MgB4 (Pnma), +2.4% biaxial strain in the (001) plane; hybrid DFT (HSE06); largest Mg–ligand distance in the first coordination shell: 2.464 angstrom; lattice strain perpendicular to the (001) planes: -1.681 %
Zn2GaMg (Pmma), -1% uniaxial strain along [001]; DFT (r2SCAN); largest Mg–ligand distance in the first coordination shell: 3.069 angstrom; mean lateral strain ε_lat: 0.285 %
MgCdSn4O6 (Pm), +2% biaxial strain in the (001) plane; r2SCAN+D3(BJ); largest Mg–ligand distance in the first coordination shell: 2.058 angstrom; lattice strain perpendicular to the (001) planes: -2.045 %
Ba3Sr5Mg (Imm2), +1.5% biaxial strain in the (010) plane; DFT (r2SCAN); largest Mg–ligand distance in the first coordination shell: 3.981 angstrom; lattice strain perpendicular to the (010) planes: -1.375 %
MgZn5S6 (C222); DFT (r2SCAN); largest Mg–ligand distance in the first coordination shell: 2.421 angstrom
Mg4Sn3S7 (Imm2), at 1.5 GPa; hybrid DFT (HSE06); largest Mg–ligand distance in the first coordination shell: 2.757 angstrom; relative volume variation: -2.322 %
MgCd2SnO4 (Imm2), at 10 GPa; DFT (r2SCAN); largest Mg–ligand distance in the first coordination shell: 1.987 angstrom; relative volume variation: -22.82 %
MgHgZn2Te4 (Amm2), -2% biaxial strain in the (010) plane; hybrid DFT (HSE06); largest Mg–ligand distance in the first coordination shell: 2.772 angstrom; lattice strain perpendicular to the (010) planes: 1.668 %